With r2SCAN on HSE06 geometries, we obtain for Zn on Si's site next to interstitial C in diamond cubic Si (space group Fd-3m) (charge -1, spin 1/2, about C2v symmetry, nucleus: C with 2 Si at 1.79 to 1.80 Å and 1 Zn at 1.94 Å, part of the defect and with the most spin) (remark: a lower, rearranged state exists) a net spin on the atom (in its Voronoi cell) of 0.569 electrons.
With r2SCAN on HSE06 geometries, we obtain for the C_Si–Va_Si complex in 4H-carborundum (4H polytype, charge -2, spin 1, on the hexagonal site of Si and the quasi-cubic site of Si, about C1 symmetry, nucleus: Si with 4 C at 1.87 to 1.91 Å, 1.89 Å from the atom with the most spin, mean of 2 alike) a net spin on the atom (in its Voronoi cell) of 0.004 electrons.
Calculations on interstitial B in monoclinic HfO2 (space group P21/c) (charge 0, spin 1/2, about C1 symmetry, nucleus: Hf with 7 O at 2.10 to 2.21 Å and 1 B at 2.36 Å, 2.36 Å from the atom with the most spin) with HSE06 (remark: this charge is never the stable one) yield a net spin on the atom (in its Voronoi cell) of 0.220 electrons, a net s spin on the atom (in its PAW sphere) of 0.001 electrons, a net p spin on the atom (in its PAW sphere) of 0.004 electrons and a net d spin on the atom (in its PAW sphere) of 0.205 electrons.
Calculations on Al on Sn's site in rutile SnO2 (space group P42/mnm) (charge +1, spin 1, about C1 symmetry, nucleus: Sn with 6 O at 2.03 to 2.25 Å, 2.25 Å from the atom with the most spin, mean of 2 alike) with DD-PBE0 on HSE06 geometries yield a net spin on the atom (in its Voronoi cell) of -0.006 electrons.
With r2SCAN on HSE06 geometries, we obtain for Feᵢ in beta-trisilicon tetranitride (charge -2, spin 1, about Cs symmetry, nucleus: N with 4 Si at 1.80 to 1.89 Å, 2.78 Å from the atom with the most spin) a net spin on the atom (in its Voronoi cell) of -0.070 electrons.
Calculations on Va_O in zircon-type hafnium(IV) silicate (charge +1, spin 1/2, about Cs symmetry, nucleus: Hf with 8 O at 2.09 to 2.27 Å, 3.65 Å from the atom with the most spin) with r2SCAN on HSE06 geometries (remark: this charge is never the stable one) yield a net spin on the atom (in its Voronoi cell) of 0.010 electrons.
With r2SCAN on HSE06 geometries, we obtain for Ga_As in zinc-blende gallium monoarsenide (space group F4̄3m, cubic) (charge +1, spin 3/2, about Td symmetry, nucleus: Ga with 3 As at 2.44 Å and 1 Ga at 2.56 Å, 2.56 Å from the atom with the most spin, mean of 4 alike) (remark: the ground state is unsure) a net spin on the atom (in its Voronoi cell) of 0.190 electrons.
Calculations on the C_O–Hᵢ complex in β-gallium sesquioxide (space group C2/m, monoclinic) (charge 0, spin 1/2, on the O site with 3 Ga at a mean 1.91 Å, about Cs symmetry, nucleus: C with 1 H at 1.08 Å and 3 Ga at 1.91 to 2.09 Å, part of the defect and with the most spin) with r2SCAN on HSE06 geometries (remark: this charge is never the stable one) yield a net spin on the atom (in its Voronoi cell) of 0.607 electrons.
With HSE06, we obtain for Va_Ge in diamond-cubic germanium (space group Fd3̄m, cubic) (at the measured lattice, charge -2, spin 1, about C3v symmetry, nucleus: Ge with 4 Ge at 2.45 to 2.46 Å, 4.27 Å from the atom with the most spin, mean of 3 alike) (remark: the ground state is unsure; probably depends on the cell's size; sensitive to the k-mesh) a net spin on the atom (in its Voronoi cell) of 0.023 electrons, a net s spin on the atom (in its PAW sphere) of 0.002 electrons and a net p spin on the atom (in its PAW sphere) of 0.013 electrons.
With r2SCAN on HSE06 geometries, we obtain for B_Si in alpha-quartz silicon(IV) oxide (charge 0, spin 1/2, about C1 symmetry, nucleus: Si with 4 O at 1.60 to 1.66 Å, 1.66 Å from the atom with the most spin) a net spin on the atom (in its Voronoi cell) of -0.006 electrons.
With HSE06, we obtain for P on Si's site next to interstitial H in Si2N2O (space group Cmc21) (charge -1, spin 1/2, about C1 symmetry, nucleus: Si with 3 N at 1.64 to 1.75 Å and 1 O at 1.65 Å, 4.1 Å from the atom with the most spin) (remark: this charge is never the stable one) a net spin on the atom (in its Voronoi cell) of 0.008 electrons, a net s spin on the atom (in its PAW sphere) of 0.001 electrons, a net p spin on the atom (in its PAW sphere) of 0.003 electrons and a net d spin on the atom (in its PAW sphere) of 0.002 electrons.
Calculations on the P_Ge–Va_Si complex in zinc-blende Si₀.₅Ge₀.₅ (space group F4̄3m, cubic) (an ordered alloy, charge -1, spin 1, about C3v symmetry, nucleus: Si with 4 Ge at 2.40 to 2.41 Å, 6.23 Å from the atom with the most spin, mean of 6 alike) with DD-PBE0 on HSE06 geometries (remark: the ground state is unsure) yield a net spin on the atom (in its Voronoi cell) of 0.018 electrons.
Calculations on the Va_In–Va_P complex in zinc-blende indium monophosphide (space group F4̄3m, cubic) (charge +1, spin 1/2, about Cs symmetry, nucleus: P with 3 In at 2.55 to 2.56 Å, with the most spin) with HSE06 yield a net spin on the atom (in its Voronoi cell) of 0.741 electrons, a net s spin on the atom (in its PAW sphere) of 0.021 electrons, a net p spin on the atom (in its PAW sphere) of 0.367 electrons and a net d spin on the atom (in its PAW sphere) of -0.001 electrons.